DFT results

formula; space group; theory; formation energy per atom [eV/atom]
orthorhombic Ge7 Sn1; Pmn2₁, #31; PET-OMAD-S (machine-learned potential); 0.03